Crystal	System	Method	Result
second intermediate in the aqueous cleavage of the Si-O bond of Si(OH)-O at a corner of the prism Si6O9, on the edge between its two triangles, whose other corners bear H (a cluster model of SiO2) by HF	3 further explicit waters, etchant at 1 mol/L, associative path; at this point: adduct	B3LYP-D4/C-PCM	Si-O distance (bond to the leaving group) 2.000 Å; Si-F distance (new bond) 1.686 Å; angle between the new bond and the bond to the leaving group 176 degrees
first intermediate in the aqueous cleavage of the Si-O bond of Si(OSiH3)(CH3)2-OSiH3 (a cluster model of a low-k organosilicate) by water	3 further explicit waters, in pure water, associative path; at this point: adduct	B3LYP-D4/C-PCM	Si-O distance (bond to the leaving group) 1.812 Å